Computed values

| Crystal | Case | Theory | Wiberg bond order from Si to the ligand's alcohol O | Lowest Wiberg bond order from Si to hydroxide | Highest Wiberg bond order from Si to hydroxide |
|---|---|---|---|---|---|
| [Si(C4H5O6)(OH)3](aq) | tetrahedral, singlet, ligand bound by 1 alcohol O, protonated at alcohol O and carboxyl O ×2; ligand, in any protonation state: L-tartrate | ωB97M-V/SMD//B3LYP-D4 with no outer waters | 0.69 | 0.75 | 0.76 |